According to r²SCAN+rVV10, the Sb_5 cluster on Ru(0001) with a 1/4 ML (2×2) O overlayer in hcp hollow sites (unreacted with the surface) (remark: this method missed its lab check; the slab's magnetism may be an artefact) has an energy of the non-flat (heaped or upright) geometry referenced to the flat-lying geometry of 1.98 eV.

At the r²SCAN+rVV10 level, a 5-atom Bi cluster on bare InP(110) (unreacted with the surface) (remark: this method missed its lab check; may include a change of the surface itself) shows an energy of the non-flat (heaped or upright) geometry referenced to the flat-lying geometry of 0.01 eV.

According to DFT (PBEsol), a 5-atom Bi cluster on bare TiC(100) (unreacted with the surface) (remark: the same calculation in r2SCAN+rVV10 missed its lab check; a larger cell may hold a lower, longer shape) has an energy of the non-flat (heaped or upright) geometry referenced to the flat-lying geometry of 1.19 eV.

At the DFT (PBEsol) level, a 4-atom antimony cluster on the bare (110) surface of rutile TiO$_{2}$ (unreacted with the surface) (remark: the same calculation in r2SCAN+rVV10 missed its lab check; depends on the slab's thickness) shows an energy of the non-flat (heaped or upright) geometry referenced to the flat-lying geometry of -0.61 eV.

At the r²SCAN+rVV10 level, a supported Nb_2 cluster on θ-TaN(0001) terminated by a complete NH layer at the next N positions (unreacted with the surface) (remark: this method missed its lab check; rests on an intact structure that is metastable against reacting with the surface; the program warned about an electronic state; the slab's magnetism may be an artefact; an idealized termination) shows an energy of the non-flat (heaped or upright) geometry referenced to the flat-lying geometry of 2.19 eV.

At the DFT (PBEsol) level, a 6-atom Sn cluster on 4H-SiC(0001), with one H on each top Si atom (unreacted with the surface) (remark: the same calculation in r2SCAN+rVV10 missed its lab check) shows an energy of the non-flat (heaped or upright) geometry referenced to the flat-lying geometry of -1.87 eV.

At the r²SCAN+rVV10 level, Zn2 cluster adsorbed on clean RuO$_{2}$(110) (unreacted with the surface) (remark: this method missed its lab check; the slab's magnetism may be an artefact) shows an energy of the non-flat (heaped or upright) geometry referenced to the flat-lying geometry of 1.80 eV.

According to DFT (PBEsol), cluster of 4 Mn atoms on Pt(111) (unreacted with the surface) (remark: the same calculation in r2SCAN+rVV10 missed its lab check) has an energy of the non-flat (heaped or upright) geometry referenced to the flat-lying geometry of 2.05 eV.